Formula; Space group; Theory; Density [g/cm3]; Average nearest-neighbor distance ⟨d_NN⟩ [Å]; Lattice constant a [Å]; Lattice parameter c [Å]; Mean distance between the vanadium site and the 6 closest atoms [Å]
VMoSTe3; P3m1; rVV10; 6.381; 2.650; 3.519; 13.63; 2.714